## ClF (I4mm)
r²SCAN+rVV10 results
formation energy: -0.39 eV/atom

## TcIrMg$_2$O$_6$ (R3, no. 146)
r²SCAN results
shear modulus: 72 GPa
Young's modulus: 194 GPa

## FeZn (P4/mmm), (101) surface
r²SCAN results
surface energy: 1.75 J/m2

## cubic BAs (F-43m)
a fit to the RPA's screening (on r²SCAN's bands) results
inverse range of the screening: 1.36 Å⁻¹